DFT results

Task: estimate the RPBE//rev-vdW-DF2 result for the surface reaction CH$_2$CCH$_2$(ads) + O(ads) → CH$_2$CCH(ads) + OH(ads) on Ru(10$\bar{1}$1).
Answer: activation energy E$_a$ (reference: reactants adsorbed separately) 1.20 eV

Q: What does LAK on r2SCAN geometries give for an In atom (bonded to 5 O at 2.06 to 2.33 Å) in low-density a-InGaZnO$_4$ (ρ = 5.24 g/cm³) (undefected host, quenched structure no. 5) (remark: such values missed their lab check, which had only other elements; a learned potential made the glass; the sign means little, as η is near 1)?
A: The ¹¹⁵In NMR quadrupolar coupling parameter C_Q is -240 MHz.

Task: estimate the r2SCAN+rVV10 result for the reaction O-[C3H9Si]* + HfCp2Me2 → O-Hf(C5H5)2Me* + [C3H9Si]Me (HfCp2Me2 = bis(cyclopentadienyl)dimethylhafnium) at a full inhibitor layer of (dimethylamino)trimethylsilane (bound by SiMe3(NMe2) + H* → SiC3H9* + C2H7N; 2.8 per nm²), less one molecule per cell, on amorphous SiO2 with 4.1 OH per nm² (1.45 nm² cell) (remark: not checked against measurements; one patch of a glass that a learned potential made; the slab has a lower form).
Answer: energy of the adsorbed products relative to the separated reactants -0.20 eV

Q: What does r2SCAN+rVV10 give for Si(100) slab with Cl surface coverage of 8.5 atoms per square nanometre, built from the bare p(2×2) surface with buckled dimers (surface area of 1.18 nm² per cell) (remark: a rebuilt layer, which a real surface needn't reach; from a provisional projection)?
A: The baseline mean ICOHP per surviving Si–Si back bond, prior to modification, surface Si that goes on to bond 1 added Cl is -5.62 eV and the avg. ICOHP (Si–Si back bonds, intact), after modification, surface Si bound to 1 added Cl is -5.16 eV.